Simulation summary

We ran r2SCAN meta-GGA on LaNaSe$_{2}$ (R$\bar{3}$m) and found that its density is 4.64 g/cm³ and its cohesive energy is 4.54 eV/atom.
We ran r²SCAN+rVV10 on Cl$_{6}$CsLiV$_{2}$ (P$\bar{6}$m2) and found that its volume is 27.5 Å³ per atom.
We ran r²SCAN+U on BaO$_{6}$PaU (P4/nmm) (remark: the magnetic order is undecided) and found that its magnetic moment is 0.00 μB per atom.
We ran r²SCAN+U+rVV10 on AuCl$_{6}$CrCs$_{2}$ (Fm$\bar{3}$m) and found that its volume is 26.1 Å³ per atom.
When AsCl$_{3}$Tl$_{6}$ (R$\bar{3}$c) is calculated with HSE06 hybrid DFT, the calculated band gap is 0.51 eV.
We ran r2SCAN meta-GGA on B4CO4 (Cmc21) and found that its shear modulus is 207.9 GPa and its Young's modulus is 493 GPa.
We ran r2SCAN meta-GGA on CoGeSe$_{3}$ (P4$_{2}$/mcm) and found that its largest altermagnetic splitting is 0.31 eV, its mean altermagnetic splitting is 0.066 eV and its lead of the best altermagnetic order over the best other is 0.6 meV per magnetic atom.
When rhombohedral AlF$_{6}$K$_{2}$Li (R$\bar{3}$m) is calculated with G0W0 from r²SCAN, before the exciton, the calculated band gap by G0W0, before the exciton is 12.74 eV.